Compound & Symmetry & Functional & Remark & Result \\
\hline
PtS4F & P-1, triclinic & r²SCAN+SOC & - & undoped Seebeck coefficient along the second-best conducting direction at 900 K -25 uV/K \\
antimony(III) selenide & P21/m, monoclinic & HSE06+SOC & - & Seebeck coefficient S of the undoped material at 600 K 76 uV/K; Seebeck coefficient S of the undoped material at 900 K 53 uV/K \\
YInSe2 & R-3m, rhombohedral & HSE06+SOC & - & Seebeck coefficient S of the undoped material at 600 K 484 uV/K; Seebeck coefficient S of the undoped material at 900 K 300 uV/K \\
BiScS3 & R3c, rhombohedral & HSE06+SOC & - & thermoelectric power of the undoped crystal parallel to the a axis at 900 K 279 uV/K; c-axis Seebeck coefficient αc (undoped, T = 900 K) -168 uV/K \\
tin selenohypodiphosphate & P21/c, monoclinic & r²SCAN+SOC & The undoped crystal's own electrons and holes change the coefficient by 10 μV/K or more up to 10¹⁸ per cm³ at 900 K, and the second set's often at heavier doping and lower temperature too. Those values hang on the gap, and on giving electrons and holes the same relaxation time. r2SCAN usually makes a gap too narrow. HSE06 gives these bands a gap of 1.67 eV & Seebeck coefficient S of the undoped material at 600 K -458 uV/K \\
P2S7 & P-1, triclinic & r²SCAN+SOC & - & Seebeck coefficient along the most conductive principal axis at 900 K without doping 324 uV/K; undoped Seebeck coefficient along the second-best conducting direction at 900 K -1093 uV/K; Seebeck coeff. (intrinsic, 3rd most conductive direction, 900 K) 852 uV/K \\
Sr4CaTe5 & I4/mmm & HSE06+SOC & - & Seebeck coefficient S of the undoped material at 900 K -354 uV/K \\
CaCuScSeS2 & Cmcm, orthorhombic & r²SCAN+SOC & The undoped crystal's own electrons and holes change the coefficient by 10 μV/K or more up to 10¹⁸ per cm³ at 900 K, and the second set's often at heavier doping and lower temperature too. Those values hang on the gap, and on giving electrons and holes the same relaxation time. r2SCAN usually makes a gap too narrow. HSE06 gives these bands a gap of 1.64 eV & Seebeck coefficient S of the undoped material at 900 K 9 uV/K \\
IrGa2 & Cmcm, orthorhombic & HSE06+SOC & - & thermoelectric power of the undoped crystal parallel to the a axis at 300 K 0 uV/K; thermoelectric power of the undoped crystal parallel to the a axis at 600 K 1 uV/K; thermoelectric power of the undoped crystal parallel to the a axis at 900 K 3 uV/K \\
ScInSe2 & R-3m, rhombohedral & HSE06+SOC & - & thermoelectric power of the undoped crystal parallel to the a axis at 300 K 270 uV/K; thermoelectric power of the undoped crystal parallel to the a axis at 600 K 78 uV/K; thermoelectric power of the undoped crystal parallel to the a axis at 900 K 15 uV/K; c-axis Seebeck coefficient αc (undoped, T = 300 K) 585 uV/K \\
Ca3P2 & C2/m & r²SCAN+SOC & - & Seebeck coefficient S of the undoped material at 900 K -431 uV/K \\
BaSrOTe & P4/nmm, tetragonal & r²SCAN+SOC & - & Seebeck coefficient S of the undoped material at 900 K -403 uV/K \\
tungsten telluride & P-6m2, hexagonal & r²SCAN+SOC & The undoped crystal's own electrons and holes change the coefficient by 10 μV/K or more up to 10¹⁹ per cm³ at 900 K, and the second set's often at heavier doping and lower temperature too. Those values hang on the gap, and on giving electrons and holes the same relaxation time. r2SCAN usually makes a gap too narrow. HSE06 gives these bands a gap of 0.97 eV & c-axis Seebeck coefficient αc (undoped, T = 600 K) -732 uV/K; c-axis Seebeck coefficient αc (undoped, T = 900 K) -563 uV/K \\
TeSe5 & C2, monoclinic & r²SCAN+SOC & The undoped crystal's own electrons and holes change the coefficient by 10 μV/K or more up to 10¹⁸ per cm³ at 900 K, and the second set's often at heavier doping and lower temperature too. Those values hang on the gap, and on giving electrons and holes the same relaxation time. r2SCAN usually makes a gap too narrow. HSE06 gives these bands a gap of 1.30 eV & Seebeck coefficient S of the undoped material at 600 K -118 uV/K; Seebeck coefficient S of the undoped material at 900 K 20 uV/K \\
Rb2SnAs2 & Ibam, orthorhombic & HSE06+SOC & - & Seebeck coefficient S of the undoped material at 900 K -641 uV/K \\
rubidium tetrachloroaurate & C2/c, monoclinic & r²SCAN+SOC & The holes are so heavy that they may hop rather than move in bands, which the calculation assumes & Seebeck coefficient along the most conductive principal axis at 900 K without doping -491 uV/K; undoped Seebeck coefficient along the second-best conducting direction at 900 K 514 uV/K; Seebeck coeff. (intrinsic, 3rd most conductive direction, 900 K) 717 uV/K \\
BaZrN2 & P4/nmm, tetragonal & HSE06+SOC & - & thermoelectric power of the undoped crystal parallel to the a axis at 900 K -467 uV/K; c-axis Seebeck coefficient αc (undoped, T = 900 K) 1271 uV/K \\
GeAs4Se7 & P-3m1 & r²SCAN+SOC & The undoped crystal's own electrons and holes change the coefficient by 10 μV/K or more up to 10¹⁹ per cm³ at 600 K and up to 10²⁰ at 900 K, and the second set's often at heavier doping and lower temperature too. Those values, of which some even have their sign reversed, hang on the gap, and on giving electrons and holes the same relaxation time. r2SCAN usually makes a gap too narrow. HSE06 gives these bands a gap of 0.66 eV & c-axis Seebeck coefficient αc (undoped, T = 300 K) 911 uV/K; c-axis Seebeck coefficient αc (undoped, T = 600 K) 519 uV/K; c-axis Seebeck coefficient αc (undoped, T = 900 K) 292 uV/K \\
AgBiSnS3 & P21/m, monoclinic & HSE06+SOC & - & Seebeck coeff. (intrinsic, 3rd most conductive direction, 600 K) 58 uV/K \\
HgCd2O3 & Imm2, orthorhombic & HSE06+SOC & - & c-axis Seebeck coefficient αc (undoped, T = 300 K) -404 uV/K; c-axis Seebeck coefficient αc (undoped, T = 600 K) -193 uV/K; c-axis Seebeck coefficient αc (undoped, T = 900 K) -135 uV/K \\
PdSiSe3 & C2/m, monoclinic & r²SCAN+SOC & The undoped crystal's own electrons and holes change the coefficient by 10 μV/K or more up to 10¹⁸ per cm³ at 900 K, and the second set's often at heavier doping and lower temperature too. Those values hang on the gap, and on giving electrons and holes the same relaxation time. r2SCAN usually makes a gap too narrow & Seebeck coefficient S of the undoped material at 600 K -635 uV/K; Seebeck coefficient S of the undoped material at 900 K -450 uV/K \\
Cu2HfTe3 & C2/m & r²SCAN+SOC & The undoped crystal's own electrons and holes change the coefficient by 10 μV/K or more up to 10¹⁹ per cm³ at 300 K, up to 10¹⁹ at 600 K and up to 10²⁰ at 900 K, and the second set's often at heavier doping and lower temperature too. Those values, of which some even have their sign reversed, hang on the gap, and on giving electrons and holes the same relaxation time. r2SCAN usually makes a gap too narrow. HSE06 gives these bands a gap of 0.41 eV & Seebeck coefficient along the most conductive principal axis at 600 K without doping -4 uV/K; undoped Seebeck coefficient along the second-best conducting direction at 900 K 8 uV/K \\
BaRh2Si9 & C2/c, monoclinic & r²SCAN+SOC & The undoped crystal's own electrons and holes change the coefficient by 10 μV/K or more up to 10¹⁹ per cm³ at 300 K, up to 10²⁰ at 600 K and up to 10²⁰ at 900 K, and the second set's often at heavier doping and lower temperature too. Those values hang on the gap, and on giving electrons and holes the same relaxation time. HSE06 gives these bands a gap of 0.33 eV & Seebeck coeff. (intrinsic, 3rd most conductive direction, 600 K) 9 uV/K; Seebeck coeff. (intrinsic, 3rd most conductive direction, 900 K) -18 uV/K \\
CaBi2Se4 & R-3m, rhombohedral & HSE06+SOC & - & c-axis Seebeck coefficient αc (undoped, T = 900 K) -86 uV/K \\